First-principles data

Ni2Pt3Cu (space group P4/mmm); DFT-r2SCAN; site moments (Ni) 1.03 μB; site moments (Cu) 0.06 μB
Ba4AgGaS6 (space group P2_1/c); r2SCAN+rVV10; volume 27 Å³/atom
Li2(BF4)F (space group I41/amd); DFT-r2SCAN; elastic constant (C11) 91.8 GPa; elastic constant (C12) 25.1 GPa; elastic constant (C13) 36.2 GPa; elastic constant (C33) 98.9 GPa; elastic constant (C44) 32.3 GPa; elastic constant (C66) 24.0 GPa
KZnScS3 (space group Cmcm); DFT-r2SCAN; energy above hull 20 meV/atom; cohesive energy 4.20 eV/atom; density 3.00 g/cm³
TiVSn4 (space group I4/mcm); DFT-r2SCAN; computed band gap with spin-orbit coupling 0.00 eV
Y2Au3InAl4 (space group P-4m2); DFT-r2SCAN; wavelength (dip in reflectance) 620 nm; reflectance (dip in reflectance) 46 %
Li2HgPdF8 (space group Cmmm); DFT-r2SCAN; distance to the next valence band 0.65 eV
Ca3DyAs3 (space group Cc); r2SCAN+rVV10; distance to the next valence band 0.00 eV
Au2CuAl (space group P4/mmm); DFT-r2SCAN; absorption of a small sphere in water (400 to 700 nm) 20 μm²/μm³; absorption of a small sphere in water (700 to 1350 nm) 2.9 μm²/μm³
HfTaNb14 (space group Cmmm); DFT-r2SCAN; plasma frequency 6.43 eV; rms Fermi velocity 4.57 ×10⁵ m/s; resistivity times mean free path 5.98 ×10⁻¹⁶ Ω m²; lowest plasma frequency 5.74 eV; highest plasma frequency 7.35 eV; resistivity times mean free path along best axis 4.53 ×10⁻¹⁶ Ω m²
FeNi (space group Pmma); DFT-r2SCAN; absorption of a small sphere in water (400 to 700 nm) 12 μm²/μm³; absorption of a small sphere in water (700 to 1350 nm) 5.6 μm²/μm³
MgV4O10 (space group P-1); r2SCAN+U; elastic constant (C44) 51.2 GPa; elastic constant (C55) 40.8 GPa; elastic constant (C66) 53.1 GPa; elastic constant (C14) -0.1 GPa; elastic constant (C15) -8.9 GPa; elastic constant (C16) 15.9 GPa
La4CSe2S (space group P2/m); r2SCAN+rVV10; colour CIELAB (L*) 49; colour CIELAB (a*) 8; colour CIELAB (b*) -4; colour CIELAB (C*) 9
Cs2BaZnF6 (space group Fm-3m); DFT-r2SCAN; nearest neighbours (Zn–F) 2.05 Å; nearest neighbours (Ba–F) 2.54 Å; nearest neighbours (Cs–F) 3.25 Å
C18H8BrClF2O3 (space group P-1); r2SCAN+rVV10; hole mass (at 2° from a) 6.0 m_e; hole mass (at 8° from the normal to the ac plane) 37 m_e
Fe2CoNi8 (space group C2/m); DFT-r2SCAN; elastic constant (C11) 355 GPa; elastic constant (C12) 178 GPa; elastic constant (C13) 101 GPa; elastic constant (C22) 281 GPa; elastic constant (C23) 176 GPa; elastic constant (C33) 363 GPa
Rh8InSb2 (space group Immm); DFT-r2SCAN; interband ε2 (0.5 eV) 97; interband ε2 (0.75 eV) 84; interband ε2 (1 eV) 66; interband ε2 (1.25 eV) 55; interband ε2 (1.5 eV) 44; interband ε2 (2 eV) 26
FrPd2O3 (space group R-3m); DFT-r2SCAN; mean Bader charge (Fr) 0.89 e; mean Bader charge (Pd) 0.97 e; mean Bader charge (O) -0.94 e
YBiTe (space group I4/mmm); r2SCAN+rVV10; electrons per atom (filled shells, Y 4d) 1.9; electrons per atom (filled shells, Bi 6s) 1.8; band centre from the Fermi level (filled shells, Bi 6s) -10.93 eV; electrons per atom (filled shells, Bi 6p) 3.4; band centre from the Fermi level (filled shells, Bi 6p) -2.76 eV; electrons per atom (filled shells, Te 5s) 1.7
Cu2AgGa (space group Pmmn); DFT-r2SCAN; permittivity at 633 nm (ε1) -15; permittivity at 633 nm (ε2) 6.5
RbZnCrCl6 (space group P312); r2SCAN + spin-orbit coupling; magnetic anisotropy constant -0.0067 MJ/m³; magnetic anisotropy energy -0.010 meV per magnetic atom; spin magnetisation 0.14 T
Na2NiCoF6 (space group P2_1/c); DFT-HSE06; sizes of the largest moments within atomic spheres (Co) 2.65 μB; sizes of the largest moments within atomic spheres (Ni) 1.75 μB
Sc2HfB6 (space group P6/mmm); DFT-r2SCAN; electrons per atom (filled shells, Sc 3d) 1.8; band centre from the Fermi level (filled shells, Sc 3d) -2.68 eV; electrons per atom (filled shells, Hf 5d) 2.9; band centre from the Fermi level (filled shells, Hf 5d) -3.29 eV; electrons per atom (filled shells, B 2p) 2.5; band centre from the Fermi level (filled shells, B 2p) -3.90 eV
CaMgSb2 (space group Pnma); r2SCAN+rVV10; formation energy -0.8 eV/atom